DFT results

- MgBeB4 (space group Cmmm): r²SCAN ΔH_f -0.1 eV/atom
- LuOI (space group P4/nmm): vdW-DF3-opt2 net magnetic moment μ 0.0 μ_B/atom
- TiGeO4 (space group P2_1/c): r²SCAN net magnetic moment μ 0.0 μ_B/atom
- TaO2F (space group P3121): r²SCAN net magnetic moment μ 0.0 μ_B/atom
- Ti2CH2 (space group P-3m1): r2SCAN+rVV10 hyperbolic window width ΔE 0.00 eV, chroma in the L*a*b* color space 10, lightness index L* 75, CIELAB a* 0.00, b* (yellowness/blueness) 10, lowest plasma energy ħω_p over all polarisations 3.83 eV
- NaAlF4 (sodium aluminum tetrafluoride) (space group C2): PBEsol, of the electrons alone, at long wavelengths optical index n 1.333, refractive index anisotropy (Δn) 0.014
- Si(OH)2F2 (space group Pbca): the Bethe-Salpeter equation (on r2SCAN's bands) total oscillator strength density of the lowest-lying bright exciton 0.24 per nm³, exciton singlet–triplet splitting 286.4 meV, oscillator strength f of the lowest-energy bright exciton, maximized over light polarization 0.7 per nm³, BSE binding energy of the lowest singlet exciton 1.036 eV, E(first bright exciton) − E(S_1) 611 meV, splitting between the lowest singlet and the first non-dark singlet 611 meV
- CaNiAl9 (space group P6_3/mmc): r²SCAN electron-phonon resistivity at 300 K along the direction of highest conductivity 14.45 micro-ohm cm